First-principles data

crystal & symmetry & system & functional & remark & surface energy σ [J m⁻²] \\
\hline
C40 CrSi2 & P6222 & (0001) surface, 12.6 Å film & r²SCAN & - & 1.99 \\
vanadium silver sulfide V$_{3}$AgS$_{6}$ & No. 148 & (11$\bar{2}$0) slab, d$_{slab}$ = 10.9 Å & PET-OMat-S (machine-learned potential) & doubtful: the cells may differ in a second way, such as a distortion that only some of them made, so their differences needn't come from the stated change & 0.17 \\